First-principles data

triclinic Cl₈Ge₂KY [P-1, #2] | r²SCAN+rVV10 shifted to the HSE06 gap | direct absorption edge (α = 1 μm⁻¹): 4.59 eV | calculated absorption edge offset above Eg: 0.12 eV | direct absorption edge (α = 10 μm⁻¹): 4.66 eV | direct contribution to the absorption coefficient at 589 nm: 0.00 per μm | photovoltaic efficiency limit of a 0.5 μm film from direct optical transitions: 0.0 %